Task: estimate the HSE result for Ba2Ga3Te6O16F5 [P4/mbm].
Answer: calculated lowest direct bandgap 4.79 eV, calculated fundamental gap including spin–orbit effects 4.72 eV and calculated Eg^dir (with SOC) 4.73 eV

Task: estimate the r²SCAN result for Zn5CuCa2 [Cmcm, #63].
Answer: volume 19.1 Å³ per atom

Q: What does r²SCAN+U give for TiLaF6 [Immm, #71]?
A: The electron effective mass along the b axis is 3.5 m0, the a-axis electron effective mass is 5.1 m0 and the c-axis electron effective mass is 14 m0.

Q: What does r²SCAN give for PtNb6C4 [Cmcm, #63]?
A: The CIE L* is 77, the CIELAB a* is -2, the b* (CIELAB color) is 3 and the colour coordinate C* (CIELAB) is 4.

Q: What does r²SCAN+rVV10 give for Zr3SbSe8 [R-3m, #166]?
A: The interband contribution to ε2 at 0.5 eV is 1.0, the interband contribution to ε2 at 0.75 eV is 1.8, the interband contribution to ε2 at 1 eV is 2.3, the interband contribution to ε2 at 1.25 eV is 3.8, the interband contribution to ε2 at 1.5 eV is 6.2 and the interband contribution to ε2 at 2 eV is 11.

Q: What does r²SCAN+rVV10 give for Bi2Ni3Te2 [C2/m, #12]?
A: The density of states at the Fermi level is 0.56 per eV per atom.

Q: What does r²SCAN give for Ba8Sr2Mg [C2/m]?
A: The Ba 5p electron count per atom (filled states) is 6.0 and the DOS-weighted average of E − EF over occupied Ba 5p states is -14.72 eV.

Task: estimate the r²SCAN+rVV10 result for Cs2SCl4 [I4/mmm, #139].
Answer: CBM effective mass 1.00 m0

Task: estimate the r²SCAN+rVV10 result for TiLi2Cs2Te4 [C222, #21].
Answer: a-axis electron effective mass 1.2 m0, c-axis electron effective mass 1.8 m0 and electron effective mass along the b axis 6.3 m0

Q: What does r²SCAN give for NaPb2IrO6 [R3]?
A: The density of states at the Fermi level is 0.23 per eV per atom.

In the lab, RbCdAuS2 (orthorhombic) shows a band gap of 2.81 eV.
Q: What does HSE give for RbCdAuS2 [P2/c]?
A: The calculated lowest direct bandgap is 3.44 eV, the calculated fundamental gap including spin–orbit effects is 2.90 eV and the calculated Eg^dir (with SOC) is 3.31 eV.

Task: estimate the r²SCAN result for NbTa2Si2 [P4/mbm, #127].
Answer: shortest Si–Si distance 2.42 Å, dNN(Ta–Si) 2.59 Å and dNN(Nb–Si) 2.64 Å

Task: estimate the r²SCAN+rVV10 result for the Mössbauer hyperfine parameters of 119Sn in SnIn4Te5 [I4/mmm, #139].
Answer: Sn Mössbauer isomer shift with respect to CaSnO3 or SnO2 3.37 mm/s, quadrupole splitting (QS) at the Sn site 0.12 mm/s, principal EFG component Vzz at the Sn site -1.40 ×10²¹ V/m² and quadrupole asymmetry parameter for tin 0.00

Task: estimate the r²SCAN+U result for PaAlMnO5 [C2/c, #15].
Answer: E_f -3.06 eV per atom

Task: estimate the r²SCAN result for InCu2Sr2 [Immm, #71].
Answer: volume 25.5 Å³ per atom

Task: estimate the r²SCAN+rVV10 shifted to the HSE06 gap result for Cs3I2Cl [P-3m1, #164].
Answer: real part of the refractive index at 589 nm with the electric field perpendicular to c 1.70 and nc(589 nm) 1.71

Q: What does r²SCAN give for Na3Ca2US6 [C2/m]?
A: The magnitude of the U spin magnetic moment with spin-orbit coupling is 1.10 Bohr magnetons.

Task: estimate the r²SCAN result for RhPd3Pt3 [R-3].
Answer: spontaneous magnetization 0.40 T and spin polarization at EF -20 %

Q: What does r²SCAN give for Zn3Ta3C [Fd-3m, #227]?
A: The volume is 14.2 Å³ per atom.

Q: What does r²SCAN give for Al4La [Imma, #74]?
A: The principal EFG component Vzz at the La site is 0.79 ×10²¹ V/m², the quadrupole asymmetry parameter for lanthanum is 0.85, the La quadrupolar coupling constant CQ (absolute value) is 3.94 MHz and the highest NQR transition frequency for La is 0.778 MHz.

Task: estimate the HSE result for RbCsSiSe2S [C2/m, #12].
Answer: calculated lowest direct bandgap 3.56 eV and calculated fundamental gap including spin–orbit effects 3.50 eV

Task: estimate the r²SCAN+rVV10 result for ZrOTe [P4/nmm, #129].
Answer: formation energy relative to the convex hull 21 meV atom⁻¹, cohesive energy per atom 6.19 eV per atom, volumetric mass density 6.53 g/cm^3 and ΔHf (incl. SOC) -2.404 eV per atom

Q: What does r²SCAN give for Ta2Co3Rh3 [Pmmm]?
A: The principal EFG component Vzz at the Ta site is 1.30 ×10²¹ V/m², the quadrupole asymmetry parameter for tantalum is 0.73, the Ta quadrupolar coupling constant CQ (absolute value) is 99.4 MHz and the highest NQR transition frequency for Ta is 20.1 MHz.

Q: What does r²SCAN give for Sr3RhZn2 [Pnma]?
A: The E_f is -0.31 eV per atom.

Q: What does r²SCAN give for Al3Pt2Sr4 [C2/m, #12]?
A: The interband contribution to ε2 at 0.5 eV is 64, the interband contribution to ε2 at 0.75 eV is 45, the interband contribution to ε2 at 1 eV is 33, the interband contribution to ε2 at 1.25 eV is 22, the interband contribution to ε2 at 1.5 eV is 18 and the interband contribution to ε2 at 2 eV is 11.

Q: What does HSE give for TiCr2Rb2Te6 [C2/m, #12]?
A: The calculated lowest direct bandgap is 0.60 eV.

Q: What does r²SCAN give for SnHf2B [P63/mmc, #194]?
A: The CIE L* is 75, the CIELAB a* is 1, the b* (CIELAB color) is -1 and the colour coordinate C* (CIELAB) is 1.

Q: What does r²SCAN give for RhAg2Au8 [C2/m]?
A: The Fermi-level DOS including spin-orbit effects is 0.36 per eV per atom.

Task: estimate the r²SCAN + spin-orbit coupling result for GaRb3F6 [P21/c, #14].
Answer: hole-band spin splitting 0.00 meV, valence-band linear Rashba/Dresselhaus spin-splitting coefficient 0.00 eV Å, spin-orbit-induced spin splitting in the conduction band 0.00 meV and conduction band spin splitting parameter αc 0.00 eV Å

Q: What does r²SCAN give for ordered Cu3In0.5Ga0.5 [Pmm2, #25]?
A: The Bader partial charge averaged over Cu sites is -0.10 e, the Bader partial charge averaged over In sites is 0.37 e and the Bader partial charge averaged over Ga sites is 0.22 e.

Q: What does r²SCAN give for CuScAs2 [P4/nmm, #129]?
A: The 450 nm reflectance is 50 %, the 550 nm reflectance is 49 %, the 633 nm reflectance is 53 % and the 650 nm reflectance is 53 %.

Task: estimate the HSE result for FeAcPoO6 [P-31c, #163].
Answer: largest unsigned sphere-projected magnetic moment among iron sites 4.06 Bohr magnetons